With r2SCAN+U, we obtain for Li2VF5·H2O in P-1 a mean Bader basin volume (Li) of 3.1 Å³, a mean Bader basin volume (V) of 7.9 Å³, a mean Bader basin volume (O) of 15.2 Å³, a mean Bader basin volume (H) of 1.6 Å³ and a mean Bader basin volume (F) of 15.4 Å³.

Calculations on BaIn2ThBr8 in Pmmm with r2SCAN+rVV10 yield a formation energy of -1.64 eV/atom.

Calculations on PtIn5 in P21/m with r2SCAN yield a plasma frequency of 5.60 eV, a rms Fermi velocity of 8.49 ×10⁵ m/s, a resistivity times mean free path of 14.2 ×10⁻¹⁶ Ω m², a lowest plasma frequency of 4.88 eV, a highest plasma frequency of 6.74 eV and a resistivity times mean free path along best axis of 10.2 ×10⁻¹⁶ Ω m².

With r2SCAN, we obtain for intermetallic Mg8AgZn2 in C2/m a shear modulus of 25.2 GPa, a Young's modulus of 64.2 GPa, a Poisson ratio of 0.27, a density of 3.28 g/cm³, a hydrostatic bulk modulus of 46.8 GPa and a universal anisotropy index of 0.95.